product complex (PC) for the ligand exchange InF3(g) + BBr3(g) → InBrF2(g) + BBr2F(g), in the singlet electronic state by ωB97X-D3(BJ) → separation of the boron and fluorine atoms between which the reaction forms a bond 1.49 Å, B-F Mayer bond order (bond formed by the reaction) 0.81
gas-phase ligand exchange between RhH2F4 and BH3 to form RhH3F3 and BH2F by ωB97X-D3(BJ) → r(B–F) for the bond formed in the second product 1.32 Å, Mayer bond index for the B-F bond formed in the second product 1.21, partial atomic charge of boron in the second product (Hirshfeld method) 0.26 e